Computed values

| Crystal | Symmetry | Functional | Bulk modulus K [GPa] | measured |
|---|---|---|---|---|
| rock-salt InN | - | WC | 170 | bulk modulus = 170 GPa (rocksalt) |
| B2 YAu | Pm-3m | PBEsol | 96 | - |
| β-InSe | - | SevenNet-0+D3(BJ) (machine-learned potential) | 33 | InSe (γ, R3m): bulk modulus = 24 GPa (single crystal, single-crystal XRD) |
| cubic BaCl2 | Fm-3m | LDA | 40 | BaCl2 (Pnma): bulk modulus = 47.2 GPa |
| tetragonal YSc<sub>2</sub>GaN<sub>4</sub> | I4/mmm | PBEsol | 195 | - |
| YGa2 | P6/mmm | PET-OMat-S (machine-learned potential) | 67 | - |
| tetragonal InLiO | P4/mmm | AM05 | 73 | - |
| cubic PbTaO<sub>3</sub> | Pm-3m | PBEsol | 207 | - |